formula  system  method  remark  result
aqueous oxidation of the Si-H bond of Si(CH3)3-H (a cluster model of hydrogen-rich SiC or SiCO) by H2O2  one-step oxidation pathway at c$_{etchant}$ = 1 M, model with 3 additional explicit H₂O  PBE0-D3(BJ)/SMD//B3LYP-D4  this method missed its lab check  Gibbs free energy of the reactant complex relative to the separated reactants at 25 °C 26.3 kJ mol⁻¹; free energy barrier from the separated reactants at 25 °C for forming Si–O and H–O bonds and breaking Si–H and O–O bonds with transfer of 4 H 130.1 kJ mol⁻¹; relative Gibbs energy of the post-reaction complex (25 °C, separated reactants as zero) -417.2 kJ mol⁻¹
the aqueous cleavage of the Si-O bond of SiF3-OAl(OH)3⁻ (a cluster model of a silicate of Al) by HF  3 further explicit waters, etchant at 1 mol/L, associative path  PBE0-D3(BJ)/SMD//B3LYP-D4  this method missed its lab check; includes the metal's uptake of water; the metal may hold too few waters; forms with a further bridge, which can be much lower, were left out  Gibbs free energy of the reactant complex relative to the separated reactants at 25 °C -2.1 kJ mol⁻¹; activation free energy from the separated reactants to the first transition state (Si–F bond formation) at 25 °C 20.7 kJ mol⁻¹; ΔG of the first intermediate (adduct) vs. separated reactants at 25 °C -9.0 kJ mol⁻¹; G$_{rel}$ of the 2nd TS (2 H transfers, T = 25 °C, zero at isolated reactants) 3.6 kJ mol⁻¹; second-intermediate free energy referenced to the free reactants (adduct, 25 °C) -0.4 kJ mol⁻¹; free energy of the Si–O bond-forming transition state TS3 relative to the isolated reactants at 25 °C 15.7 kJ mol⁻¹
aqueous oxidation of the Si-Si bond of SiH2(NH2)-SiH3 (a cluster model of silicon-rich nitride) by H2O2  multistep oxidation in 1 M etchant with 3 extra explicit solvent waters  LC-ωPBE-D3(BJ)/SMD//B3LYP-D4  this method missed its lab check  Gibbs free energy of the reactant complex relative to the separated reactants at 25 °C 16.9 kJ mol⁻¹; IM1 Gibbs energy minus the sum of the isolated reactant Gibbs energies (bond unbroken, T = 25 °C) 50.7 kJ mol⁻¹; relative free energy of the second TS (reference: separated reactants), new Si–O bond forming as an Si–O bond breaks, 25 °C 62.0 kJ mol⁻¹; second-intermediate free energy referenced to the free reactants (adduct, 25 °C) -15.1 kJ mol⁻¹; Gibbs energy of the third transition state relative to the separated reactants (2 Si-O bonds form, Si-Si breaks and O-O breaks, 25 °C) 72.0 kJ/mol; relative Gibbs energy of the post-reaction complex (25 °C, separated reactants as zero) -535.0 kJ mol⁻¹
aqueous-phase scission of the aluminum–nitrogen bond in Al(OH)$_{2}$(H$_{2}$O)-NHAl(OH)$_{2}$(H$_{2}$O) (a molecular model for AlN) by H$_{3}$PO$_{4}$  microsolvated by 3 extra waters, 1 mol/L etchant, metal binds the entering ligand first  ωB97M-V/SMD//B3LYP-D4  this method missed its lab check; includes the metal's uptake of water; the metal may hold too few waters; forms with a further bridge, which can be much lower, were left out  Gibbs free energy of the reactant complex relative to the separated reactants at 25 °C -31.7 kJ mol⁻¹; activation free energy from the separated reactants to the first transition state (Al–O bond formation) at 25 °C -12.8 kJ mol⁻¹; relative Gibbs energy of the post-reaction complex (25 °C, separated reactants as zero) -110.0 kJ mol⁻¹